First-principles data

* orthorhombic CuMgPtO₄ [Imma, #74]: r²SCAN+U closest Cu–O contact distance 1.89 Å, closest Pt–O contact distance 2.01 Å, closest Mg–O contact distance 2.06 Å
* triclinic C₁₁H₇ClN₄O [P-1, #2]: r²SCAN+rVV10 effective mass of electrons at an angle of 6° to the crystallographic a axis 2.5 mₑ, electron effective mass at 21° from the b axis 24 mₑ, effective mass of electrons at an angle of 15° to the normal of the ab plane 41 mₑ